Computed values

Task: estimate the HISS result for oxygen occupying an arsenic lattice site near the interface of Al2O3 on As-terminated In0.5Ga0.5As(001) (9.4 Å into the In0.5Ga0.5As from interface 2, the lower As-terminated (001) face of In0.5Ga0.5As against Al2O3, at a site bonded to 2 Ga + 2 In) (remark: one site in one model; one charge is only metastable; the same calculation in HSE06 missed its lab check).
Answer: +1/0 CTL relative to the In0.5Ga0.5As VBM 1.07 eV and +1/-1 CTL relative to the In0.5Ga0.5As VBM 0.93 eV